Simulation summary

crystal	space group	method	optical index n	birefringence magnitude
tetragonal CdGeN2	P41212	r2SCAN, of the electrons alone, at long wavelengths	2.443	0.070
monoclinic Ba6B14O27	C2	r2SCAN, of the electrons alone, at long wavelengths	1.623	0.143
rhombohedral MgCN2	R3m	r2SCAN, of the electrons alone, at long wavelengths	1.665	0.376
KTaO2Cl2	P4/mmm	r2SCAN, of the electrons alone, at long wavelengths	1.939	0.164
defect chalcopyrite CdAl2S4	I-4	r2SCAN, of the electrons alone	2.156	0.028
orthorhombic Li3NbO4	Pmn21	PBEsol, of the electrons alone, at long wavelengths	1.805	0.073
tetragonal Na2TlAgBr4	P4/mmm	r2SCAN, of the electrons alone	2.007	0.005
cubic Na3TlCl4	Pm-3m	r2SCAN, of the electrons alone, at long wavelengths	1.742	0.000
orthorhombic CsVTeO6	Ima2	HSE06, of the electrons alone, at long wavelengths	2.015	0.083
rhombohedral SrBi2S4	R-3m	r2SCAN, of the electrons alone, at long wavelengths	2.816	0.664
Li3VO4	P63mc	r2SCAN, of the electrons alone, at long wavelengths	1.737	0.057
LiZnSb	F-43m	r2SCAN, of the electrons alone, at long wavelengths	3.530	0.000